1. monoclinic (P21/c) ZrO2 with S on 3.12% of the anion sites, fully relaxed Zr32O62S2 supercell: r²SCAN+rVV10 mean BEC of Zr 5.32 e, mean BEC of O -2.68 e, mean BEC of S -2.02 e
2. ferroelectric Pca21-phase Hf0.5Zr0.5O2 with uncompensated V_O (1.56% of O sites), Hf16Zr16O63 SQS (one configuration), (001) film strained biaxially by -2%, collective polarization reversal, anions crossing the cation planes, Pbcm-mediated: r²SCAN+rVV10 (remark: not checked against measurements) energy barrier to polarisation reversal, ΔEb 123.2 meV per formula unit, energy of the switched state referenced to the as-built state, dopants staying on the same sites 0.1 meV per formula unit, ferroelectric polarization Ps along c, half of the total reversal 2P_s 65.3 μC/cm²
3. bare W(110), reaction MoCl5 → MoCl5* (between the inhibitors) at a full inhibitor layer of ethanol (bound by EtOH → C2H5O* + ½ H2; 6.7 per nm²), less one molecule per cell,, 1.48 nm² cell, gas at 10 Pa: transition-state theory on r²SCAN+rVV10 (remark: not checked against measurements; each molecule is taken to wait as the bound ion; from a constrained structure, not a true saddle; the inhibitors move aside, over an unknown barrier; the reference layer relaxed to a lower form; the top may be a constrained point on the way into the layer; with estimated vibrations) log10 of the reverse rate constant in s⁻¹ at 400 °C -8.2, base-10 logarithm of the reactive sticking coefficient, 400 °C 0.0
4. methylated a-SiO2 representing SiOCH, with surface densities of 2.8 nm⁻² for Si-CH3 and 1.4 nm⁻² for OH, reaction O-H* + SiH3(NiPr2) → O-SiH2(NiPr2)* + H2 (SiH3(NiPr2) = (diisopropylamino)silane), cell footprint 1.45 nm², gas pressure set to 10 Pa: transition-state theory on ωB97M-V//r²SCAN+rVV10 (remark: r2SCAN+rVV10 missed its lab check on sticking probabilities; one patch of a glass that a learned potential made; the slab may have a lower form; with estimated vibrations) log10(k/s⁻¹) from the adsorbed state at 250 °C -4.0
5. ethylenediamine-assisted hydrolysis of the Si–O bond in Si(OH)F2-OSiH3 (SiO2 cluster model) in aqueous solution, 3 additional explicit water molecules, 1 M etchant, associative pathway, not the lowest path found: ωB97M-V/C-PCM//B3LYP-D4 (remark: this method missed its lab check) overall free-energy barrier ΔG‡ (25 °C, largest climb from the reactants or any earlier minimum) 60.3 kJ/mol
6. gaseous Pd(acac)2, name: bis(acetylacetonato)palladium: ωB97X-D3(BJ) zero-point vibrational energy (ZPVE) 6.225 eV
7. aqueous cleavage of the Si-Si bond of SiH3-SiH3 (a cluster model of silicon) by water (helped by NH3), explicit solvation by 3 further H2O, 1 mol dm⁻³ etchant, by an associative mechanism: LC-ωPBE-D3(BJ)/SMD//B3LYP-D4 (remark: this method missed its lab check) overall free-energy barrier ΔG‡ (25 °C, largest climb from the reactants or any earlier minimum) 93.8 kJ/mol, common logarithm of the transition-state theory (TST) rate per bond per second in 1 molar etchant at 25 °C -3.6
8. one Sn atom on free-standing monolayer 1H-TaS2 with one Ta vacancy, where it lands: rev-vdW-DF2 Bader partial charge of tin 1.00 e, Hirshfeld spin moment of Sn 0.00 μB, spin moment of the whole cell (N↑ − N↓) 0 μB, closest Sn–S distance 2.55 Å
9. the gas-phase dissociation GaH(OMe)2⁺ (rearranged) → GaH(OMe)⁺ + OCH3: ωB97M-V//ωB97X-D3(BJ) (remark: not checked against measurements) 0 K dissociation energy 2.04 eV
10. GaN (P63mc), periodically ordered alloy containing 1 Al_Ga per 2 Ga lattice sites, B4 (wurtzite) lattice, electrically neutral P3m1 cell of GaAlN2, layered ordering with all-Al (0001) planes, [-12-10] shear deformation on (10-10), all other stresses held at zero: r2SCAN length of the most stretched Al–N bond at 17.5% shear strain 1.946 Å, length of the most stretched Al–N bond at 21% shear strain 1.954 Å, length of the most stretched Al–N bond at 24.5% shear strain 1.960 Å, length of the most stretched Al–N bond at 28% shear strain 1.965 Å, length of the most stretched Al–N bond at 31.5% shear strain 1.968 Å
11. isolated system of one neutral magnesium atom and one neutral vanadium atom, lowest state found, referenced to the free atoms: scalar-relativistic r²SCAN (remark: not checked against measurements) E_int at R = 0.45 Å 821.7 eV, E_int at R = 0.5 Å 600.3 eV, E_int at R = 0.6 Å 346.6 eV, E_int at R = 0.7 Å 219.9 eV
12. one Rh atom on unsupported 1H-MoS2 monolayer at 4% biaxial tensile strain with a closest pair of S vacancies split between the two faces: HSE06+rVV10 on r²SCAN+rVV10 geometries (remark: the same calculation in r2SCAN+rVV10 missed its lab check) adsorption energy at the most stable site, relative to the isolated atom (positive = bound) 5.27 eV, energy of the lowest-energy site referenced to the adatom on the pristine sheet -2.42 eV
13. silicon dangling bond with two O back-bonds and one Si back-bond near the SiO2/Si(001) interface (model no. 2), 0.9 Å into the amorphous SiO2 from interface 1, total charge -1, reaction: Si-H + H in a bond of the channel → bare Si + H2: r2SCAN (remark: one path at one site in one model; the bonds that change differ from those named; an end point may not be fully relaxed; the same calculation in HSE06 missed its lab check) activation barrier in the forward direction 1.14 eV, activation energy of the reverse reaction 0.26 eV, energy of the final state relative to the initial state 0.88 eV
14. CH3C(CH2)CH2(ads) → CH3C(CH)CH2(ads) + H(ads) on the Mo(321) surface: harmonic transition-state theory on optB88-vdW//rev-vdW-DF2 (remark: the same calculation in rev-vdW-DF2 missed its lab check on barriers) log10 k_fwd (s⁻¹) at 200 °C 4.0, log10 k_fwd (s⁻¹) at 300 °C 5.6, log10 k_fwd (s⁻¹) at 400 °C 6.7, log10 of the backward rate constant in site⁻¹ s⁻¹ at 300 °C and unit coverages 2.6
15. gas-phase dissociative ionization e⁻ + Ni(CO)3(SMe2) → Ni(CO)2(SMe2)⁺ + CO + 2 e⁻: r²SCAN-D4//ωB97X-D3(BJ) (remark: not checked against measurements; the double hybrid and the other functionals disagree) thermochemical threshold at 0 K 8.78 eV
16. gas-phase dissociative ionization e⁻ + Ni(MeCp)H → NiH⁺ + MeCp + 2 e⁻: r²SCAN-D4//ωB97X-D3(BJ) (remark: not checked against measurements) thermochemical threshold at 0 K 11.56 eV
17. wurtzite GaN with Zn on 8.33% of the cation sites and Hf on 8.33% of the cation sites, stress-free, one quasi-random Ga40Zn4Hf4N48 cell: PBEsol (remark: not checked against measurements) static dielectric constant perpendicular to c at fixed strain 10.75, clamped static relative permittivity along the c axis 13.17
18. ion-pair process e⁻ + MoF4(NH2) → [MoF4]⁻ + [NH2]⁺ + e⁻ (gas phase): PBE0-D3(BJ)//ωB97X-D3(BJ) (remark: not checked against measurements) thermochemical threshold at 0 K 11.71 eV
19. the reaction Ru(cyclo[C(CH2)CHCHCHCH])(MeCp)* → Ru(MeCp)* + cyclo[C(CH2)CHCHCHCH]* on Ru(0001): harmonic transition-state theory on RPBE//rev-vdW-DF2 log10 k_fwd (s⁻¹) at 200 °C 12.0, log10 k_fwd (s⁻¹) at 300 °C 12.2, log10 k_fwd (s⁻¹) at 400 °C 12.4, log10 of the backward rate constant in site⁻¹ s⁻¹ at 300 °C and unit coverages 2.1
20. In-Ga-Zn oxide (amorphous, 2:1:2 metal atomic ratio), Zn atom (bonded to 4 O; 3.17 Å from the defect) at an O vacancy (charge +2; the missing O was bonded to 2 In, 1 Ga and 1 Zn; nearest metals Zn at 2.0 Å, Ga at 2.4 Å, In at 2.4 Å, In at 2.4 Å and Zn at 3.2 Å): HSE06 on r²SCAN geometries (remark: such values missed their lab check; a learned potential made the glass; includes a lasting rearrangement of the glass) ⁶⁷Zn NMR quadrupolar coupling parameter C_Q 28.4 MHz
21. P21/c monoclinic phase of Hf0.5Zr0.5O2 with Ce dopants occupying 6.25% of cation sites, +2% biaxial strain relative to the polar phase's (111) plane, lowest-energy orientation for this phase, one Hf15Zr15Ce2O64 SQS cell: r²SCAN+rVV10 (remark: not checked against measurements) relative energy (polar Pca2_1 film = 0) -6.1 meV per formula unit
22. SnO2 (P42/mnm) with H on 3.12% of the O sites (1.7×10²¹ cm⁻³), periodic array of neutral dopants, at the undoped r2SCAN lattice, no spin-orbit coupling: TASK on r²SCAN geometries (remark: not checked against measurements; the mass is rough, as the band is strongly mixed) band velocity at the Fermi surface normalized to the undoped band's (corrected for the dopant array's band folding) 0.70
23. amorphous In-Ga-Zn oxide (In:Ga:Zn = 2:1:3), O atom (bonded to 2 In and 2 Zn; 3.81 Å from the defect) at interstitial H (charge +1; as a hydroxyl; nearest metals Zn at 2.3 Å, Zn at 2.3 Å, Zn at 2.7 Å, Zn at 2.7 Å and Ga at 2.8 Å): LAK on r²SCAN geometries (remark: such values missed their lab check; a learned potential made the glass) ¹⁷O C_Q -1.31 MHz
24. oxygen vacancy in 3:1:2 amorphous In-Ga-Zn oxide (In:Ga:Zn cation ratio), mean over 4 sites with 1 In + 1 Ga + 2 Zn around the O site, Fermi level at the conduction band minimum, against ½O2: HSE06 (remark: a learned potential made the glass; not checked against measurements; some of its traps are shallow in r2SCAN, and may ionise in a larger cell) E_f (q = 0) 3.58 eV